- SrMgSF2 [P4mm]: r2SCAN no 1.784, refractive index for light polarized along the c axis 1.677
- Cd3O2S [Cc]: r2SCAN + spin-orbit coupling (remark: The undoped crystal's own electrons and holes change the coefficient by 10 μV/K or more up to 10¹⁹ per cm³ at 600 K and up to 10²⁰ at 900 K, and the second set's often at heavier doping and lower temperature too. Those values, of which some even have their sign reversed, hang on the gap, and on giving electrons and holes the same relaxation time. r2SCAN usually makes a gap too narrow. HSE06 gives these bands a gap of 1.14 eV) Seebeck coefficient α (undoped, direction of maximum σ, T = 300 K) -435 μV/K, Seebeck coefficient α (undoped, direction of maximum σ, T = 600 K) -248 μV/K, Seebeck coefficient α (undoped, direction of maximum σ, T = 900 K) -174 μV/K, 300 K undoped thermopower along the axis of second-highest σ -649 μV/K, 600 K undoped thermopower along the axis of second-highest σ -312 μV/K, 900 K undoped thermopower along the axis of second-highest σ -209 μV/K
- Pd(AsF6)2 [P-1], temp. 300 K: r2SCAN+rVV10 lattice thermal conductivity (kL) 1.3 W/m-K, lattice thermal conductivity κl in the absence of isotopic disorder 1.3 W/m-K, phonon thermal conductivity κph in grains of size 100 nm 1.1 W/m-K, lattice contribution to the thermal diffusivity 0.49 mm²/s, CV per unit volume 2.63 MJ/(m³ K), heat-capacity-weighted anharmonic linewidth (% of frequency) 3.4
- hexagonal GaTe [P63/mmc], electrons: HSE06 + spin-orbit coupling 900 K Seebeck coefficient when doped to 1e+18 carriers per cubic centimeter -490 μV/K, 900 K Seebeck coefficient when doped to 1e+19 carriers per cubic centimeter -374 μV/K, 900 K Seebeck coefficient when doped to 1e+20 carriers per cubic centimeter -187 μV/K, 900 K Seebeck coefficient when doped to 1e+21 carriers per cubic centimeter -67 μV/K
- Pd(NO3)2 (palladous nitrate) [P21/c], conduction electrons: HSE06 + spin-orbit coupling (remark: The electrons are so heavy that they may hop rather than move in bands, which the calculation assumes) 600 K Seebeck coefficient when doped to 1e+18 carriers per cubic centimeter -844 μV/K, 600 K Seebeck coefficient when doped to 1e+19 carriers per cubic centimeter -645 μV/K, 600 K Seebeck coefficient when doped to 1e+20 carriers per cubic centimeter -446 μV/K, 600 K Seebeck coefficient when doped to 1e+21 carriers per cubic centimeter -246 μV/K
- CuCoZrS4 [Imma], electrons: r2SCAN + spin-orbit coupling (remark: The undoped crystal's own electrons and holes change the coefficient by 10 μV/K or more up to 10¹⁸ per cm³ at 300 K, up to 10²⁰ at 600 K and up to 10²⁰ at 900 K, and the second set's often at heavier doping and lower temperature too. Those values hang on the gap, and on giving electrons and holes the same relaxation time. r2SCAN usually makes a gap too narrow) 600 K Seebeck coefficient when doped to 1e+18 carriers per cubic centimeter -54 μV/K, 600 K Seebeck coefficient when doped to 1e+19 carriers per cubic centimeter -180 μV/K, 600 K Seebeck coefficient when doped to 1e+20 carriers per cubic centimeter -286 μV/K, 600 K Seebeck coefficient when doped to 1e+21 carriers per cubic centimeter -134 μV/K
- Y2MgMnO6 [P21/c]: r2SCAN+U square root of the per-axis mean-square displacement (MSD) of Y at 0 K 0.035 Å, square root of the per-axis mean-square displacement (MSD) of Mg at 0 K 0.047 Å, square root of the per-axis mean-square displacement (MSD) of Mn at 0 K 0.033 Å, square root of the per-axis mean-square displacement (MSD) of O at 0 K 0.053 Å
- TiVN2 [P4/mmm], Ti 2p photoelectron line, reference: titanium, in space group 194: r2SCAN electron binding energy with the Fermi level taken as zero 455.09 eV, core-electron binding energy shift (ΔCEBE) 1.29 eV, initial-state contribution to the core-level shift 1.28 eV, screening correction to the initial-state core-level shift 0.00 eV
- Hf7TiO16 [P1]: r2SCAN O rms displacement from equilibrium along a, ⟨u_a²⟩^(1/2), at 298 K 0.071 Å, RMS atomic displacement (O, b axis, 298 K) 0.072 Å, 298 K rms displacement ⟨u_c²⟩^(1/2) of oxygen atoms 0.069 Å
- MgAu2Ga [P63/mmc]: r2SCAN electron–phonon coupling constant λ 0.32, relative contribution of the three lowest phonon branches to λ 21 %, critical temperature for superconductivity 0.00 K, Tc^aniso 0.00 K, γ (with electron-phonon mass enhancement) 2.6 mJ/(K² mol of formula units), spin-summed density of states at the Fermi energy 0.21 per eV per atom
- SrCaSn2Te4 [P2/m]: HSE06 + spin-orbit coupling Seebeck coefficient α (undoped, direction of maximum σ, T = 900 K) -189 μV/K, 900 K undoped thermopower along the axis of second-highest σ -164 μV/K, undoped Seebeck coefficient along the third-best conducting direction at 900 K 411 μV/K
- Gd2Cl3 [C2/m]: HSE06 electronic dielectric constant 6.43, n 2.54, birefringence δ 0.628, normal-incidence reflectivity from ε∞ 0.189, clamped-ion polarisability 20.4 Å³ per formula unit
- Zn(OH)F (zinc hydroxide fluoride) [Pnma]: r2SCAN distance to the convex hull 25 meV atom⁻¹, E_coh 3.67 eV/atom, mass density 4.51 g cm⁻³
- Sr2CuO2Br [R-3m], temp. 600 K: r2SCAN third- to second-order force ratio F3/F2 in percent at classical thermal displacements 29, percentage share of four-phonon interactions in the scattering of heat-conducting phonons 25, tunnelling contribution as a percentage of thermal conductivity 7
- MgZn2BeO4 [I-42m]: r2SCAN static dielectric constant κ 7.7
- Ba2MnV2O8(OH) [P21/m]: r2SCAN+U and HSE06 (remark: has imaginary modes) electronic dielectric constant 3.72, n 1.93, birefringence δ 0.089, normal-incidence reflectivity from ε∞ 0.100, clamped-ion polarisability 23.3 Å³ per formula unit, highest infrared-active longitudinal optical mode frequency 3067 cm⁻¹